DFT results

According to PBEsol (partly with r2SCAN force constants) + T-matrix and Boltzmann transport, Be on B's site in BN (F-43m) (charge -1, no free-carrier scattering, 1e20 defects/cm³) (remark: the same calculation in r2SCAN missed its lab check on dopants that give free carriers; the defect's scattering is probably a little low) has a lattice contribution to thermal conductivity at 300 K including boundary scattering with Lb = 20 nm of 66.2 W/(m·K), a lattice contribution to thermal conductivity at 300 K including boundary scattering with Lb = 100 nm of 200 W/(m·K) and a lattice contribution to thermal conductivity at 300 K including boundary scattering with Lb = 1000 nm of 477 W/(m·K).
At the PBEsol (partly with r2SCAN force constants) + T-matrix and Boltzmann transport level, C on O's site in β-Ga2O3 (C2/m) (threefold (two tetrahedral Ga neighbors) O site, charge +4, C relaxed off the site, like an interstitial beside a vacancy, no free-carrier scattering, averaged over directions) (remark: the same calculation in r2SCAN missed its lab check on dopants that give free carriers; the defect's scattering is probably a little low; rough, as an atom is too loosely held to be harmonic) shows a phonon thermal conductivity at 300 K and a defect density of 1 × 10¹⁷ cm⁻³ of 16.9 W/(m·K), a kL (300 K, defect conc. 1e18 cm⁻³) of 16.6 W/(m·K), a phononic thermal conductivity at 300 K with 1 × 10¹⁹ defects per cubic centimetre of 14.5 W/(m·K), a lattice heat conductivity for 1 × 10²⁰ defects per cubic centimetre at 300 K of 8.17 W/(m·K) and a lattice thermal conductivity (LTC) with 1 × 10^21 defects/cm^3 at T = 300 K of 3.28 W/(m·K).
According to HSE06 (partly with r2SCAN force constants) + T-matrix and Boltzmann transport, Mg at the Si position in 3C-silicon carbide (No. 216) ([defect] = 1×10²⁰ cm⁻³, q = -2, ignoring scattering from mobile carriers) (remark: the same calculation in r2SCAN missed its lab check on dopants that give free carriers; the defect's scattering is probably a little low; may not be converged in the phonon mesh) has a κL (300 K, defect IFC perturbation only) of 337 W/(m·K).
At the HSE06 (partly with r2SCAN force constants) + T-matrix and Boltzmann transport level, Sn at the Al position in α-aluminum oxide (No. 167) (defect charge -1, conc. 1E20 cm-3, w/o free-carrier scattering, directional avg.) (remark: the same calculation in r2SCAN missed its lab check on dopants that give free carriers; the defect's scattering is probably a little low; may not be converged in the phonon mesh) shows a κL (300 K, defect IFC perturbation only) of 30.4 W/(m·K).
At the PBEsol (partly with r2SCAN force constants) + T-matrix and Boltzmann transport level, As at an interstitial site in carbon (No. 227) (defect charge +1, spin moment 2 μB, concentration 1·10²⁰ cm⁻³, neglecting scattering by free electrons and holes) (remark: the same calculation in r2SCAN missed its lab check on dopants that give free carriers; leaves out scattering by the defect's spin or reorientation; from a small supercell, whose images affect the defect strongly) shows a lattice contribution to thermal conductivity at 300 K including boundary scattering with Lb = 20 nm of 57.7 W/(m·K), a lattice contribution to thermal conductivity at 300 K including boundary scattering with Lb = 100 nm of 134 W/(m·K) and a lattice contribution to thermal conductivity at 300 K including boundary scattering with Lb = 1000 nm of 217 W/(m·K).
At the PBEsol (partly with r2SCAN force constants) + T-matrix and Boltzmann transport level, P at the N position in beta-silicon nitride (6h N site, charge +1, 1 unpaired electron, no free-carrier scattering, 1e20 defects/cm³) (remark: the same calculation in r2SCAN missed its lab check on dopants that give free carriers; the defect's scattering is probably a little low; leaves out scattering by the defect's spin or reorientation; this method makes the pure crystal's conductivity far too high; rough, as an atom is too loosely held to be harmonic) shows a κ_lat perpendicular to c at 300 K of 48.8 W/(m·K) and a lattice thermal conductivity along the c axis at 300 K of 91.4 W/(m·K).
At the PBEsol (partly with r2SCAN force constants) + T-matrix and Boltzmann transport level, Bi at the Al position in aluminum nitride (neutral defect, directionally averaged) (remark: the same calculation in r2SCAN missed its lab check) shows a phonon thermal conductivity at 300 K and a defect density of 1 × 10¹⁷ cm⁻³ of 308 W/(m·K), a kL (300 K, defect conc. 1e18 cm⁻³) of 288 W/(m·K), a phononic thermal conductivity at 300 K with 1 × 10¹⁹ defects per cubic centimetre of 218 W/(m·K), a lattice heat conductivity for 1 × 10²⁰ defects per cubic centimetre at 300 K of 89.3 W/(m·K) and a lattice thermal conductivity (LTC) with 1 × 10^21 defects/cm^3 at T = 300 K of 20.1 W/(m·K).
According to r2SCAN + T-matrix and Boltzmann transport, Ga on Be's site in wurtzite BeO (P63mc) (charge +1, no free-carrier scattering, 1e20 defects/cm³, averaged over directions) (remark: this method missed its lab check on dopants that give free carriers; the defect's scattering is probably a little low) has a κL (300 K, defect IFC perturbation only) of 250 W/(m·K).
According to HSE06 (partly with r2SCAN force constants) + T-matrix and Boltzmann transport, B at an interstitial site in indium phosphide (defect charge +1, carrier-phonon scattering not included) (remark: the same calculation in r2SCAN missed its lab check on dopants that give free carriers; the defect's scattering is probably a little low) has a phonon thermal conductivity at 300 K and a defect density of 1 × 10¹⁷ cm⁻³ of 70.5 W/(m·K), a kL (300 K, defect conc. 1e18 cm⁻³) of 63.1 W/(m·K), a phononic thermal conductivity at 300 K with 1 × 10¹⁹ defects per cubic centimetre of 43.0 W/(m·K), a lattice heat conductivity for 1 × 10²⁰ defects per cubic centimetre at 300 K of 22.2 W/(m·K) and a lattice thermal conductivity (LTC) with 1 × 10^21 defects/cm^3 at T = 300 K of 10.2 W/(m·K).
According to r2SCAN + T-matrix and Boltzmann transport, Na on Mg's site in MgO (Fm-3m) (charge -1, no free-carrier scattering) (remark: this method missed its lab check on dopants that give free carriers; the defect's scattering is probably a little low) has a phonon thermal conductivity at 300 K and a defect density of 1 × 10¹⁷ cm⁻³ of 53.8 W/(m·K), a kL (300 K, defect conc. 1e18 cm⁻³) of 53.7 W/(m·K), a phononic thermal conductivity at 300 K with 1 × 10¹⁹ defects per cubic centimetre of 53.4 W/(m·K), a lattice heat conductivity for 1 × 10²⁰ defects per cubic centimetre at 300 K of 50.1 W/(m·K) and a lattice thermal conductivity (LTC) with 1 × 10^21 defects/cm^3 at T = 300 K of 36.0 W/(m·K).
According to HSE06 (partly with r2SCAN force constants) + T-matrix and Boltzmann transport, Zr at the Al position in aluminum arsenide ([defect] = 1×10²⁰ cm⁻³, q = +1, ignoring scattering from mobile carriers) (remark: the same calculation in r2SCAN missed its lab check on dopants that give free carriers; the defect's scattering is probably a little low) has a lattice contribution to thermal conductivity at 300 K including boundary scattering with Lb = 20 nm of 6.82 W/(m·K), a lattice contribution to thermal conductivity at 300 K including boundary scattering with Lb = 100 nm of 13.5 W/(m·K) and a lattice contribution to thermal conductivity at 300 K including boundary scattering with Lb = 1000 nm of 22.2 W/(m·K).
At the r2SCAN + T-matrix and Boltzmann transport level, Sn at the As position in indium arsenide (defect charge -1, carrier-phonon scattering not included) (remark: this method missed its lab check on dopants that give free carriers; the defect's scattering is probably a little low; the host's gap nearly or wholly closes in this functional) shows a phonon thermal conductivity at 300 K and a defect density of 1 × 10¹⁷ cm⁻³ of 24.2 W/(m·K), a kL (300 K, defect conc. 1e18 cm⁻³) of 24.0 W/(m·K), a phononic thermal conductivity at 300 K with 1 × 10¹⁹ defects per cubic centimetre of 22.5 W/(m·K), a lattice heat conductivity for 1 × 10²⁰ defects per cubic centimetre at 300 K of 16.9 W/(m·K) and a lattice thermal conductivity (LTC) with 1 × 10^21 defects/cm^3 at T = 300 K of 9.48 W/(m·K).
At the r2SCAN + T-matrix and Boltzmann transport level, Ge on Sn's site in rutile SnO2 (P42/mnm) (neutral, averaged over directions) (remark: this method missed its lab check) shows a phonon thermal conductivity at 300 K and a defect density of 1 × 10¹⁷ cm⁻³ of 47.1 W/(m·K), a kL (300 K, defect conc. 1e18 cm⁻³) of 47.1 W/(m·K), a phononic thermal conductivity at 300 K with 1 × 10¹⁹ defects per cubic centimetre of 46.6 W/(m·K), a lattice heat conductivity for 1 × 10²⁰ defects per cubic centimetre at 300 K of 42.6 W/(m·K) and a lattice thermal conductivity (LTC) with 1 × 10^21 defects/cm^3 at T = 300 K of 27.9 W/(m·K).
At the PBEsol (partly with r2SCAN force constants) + T-matrix and Boltzmann transport level, Ge on Ga's site in zinc-blende GaAs (F-43m) (charge +1, no free-carrier scattering) (remark: the same calculation in r2SCAN missed its lab check on dopants that give free carriers; the defect's scattering is probably a little low) shows a phonon thermal conductivity at 300 K and a defect density of 1 × 10¹⁷ cm⁻³ of 35.9 W/(m·K), a kL (300 K, defect conc. 1e18 cm⁻³) of 35.9 W/(m·K), a phononic thermal conductivity at 300 K with 1 × 10¹⁹ defects per cubic centimetre of 35.7 W/(m·K), a lattice heat conductivity for 1 × 10²⁰ defects per cubic centimetre at 300 K of 34.2 W/(m·K) and a lattice thermal conductivity (LTC) with 1 × 10^21 defects/cm^3 at T = 300 K of 26.7 W/(m·K).
According to r2SCAN + T-matrix and Boltzmann transport, Zr on Ge's site in zinc-blende GeSi (F-43m) (ordered model, neutral, Zr relaxed off the site) (remark: this method missed its lab check; the real, disordered material conducts heat much less well) has a phonon thermal conductivity at 300 K and a defect density of 1 × 10¹⁷ cm⁻³ of 127 W/(m·K), a kL (300 K, defect conc. 1e18 cm⁻³) of 122 W/(m·K), a phononic thermal conductivity at 300 K with 1 × 10¹⁹ defects per cubic centimetre of 93.4 W/(m·K), a lattice heat conductivity for 1 × 10²⁰ defects per cubic centimetre at 300 K of 42.4 W/(m·K) and a lattice thermal conductivity (LTC) with 1 × 10^21 defects/cm^3 at T = 300 K of 14.2 W/(m·K).
According to HSE06 (partly with r2SCAN force constants) + T-matrix and Boltzmann transport, interstitial Zn in bixbyite In2O3 (Ia-3) (charge +2, no free-carrier scattering, 1e20 defects/cm³) (remark: the same calculation in r2SCAN missed its lab check on dopants that give free carriers; the defect's scattering is probably a little low) has a lattice contribution to thermal conductivity at 300 K including boundary scattering with Lb = 20 nm of 3.06 W/(m·K), a lattice contribution to thermal conductivity at 300 K including boundary scattering with Lb = 100 nm of 4.44 W/(m·K) and a lattice contribution to thermal conductivity at 300 K including boundary scattering with Lb = 1000 nm of 6.92 W/(m·K).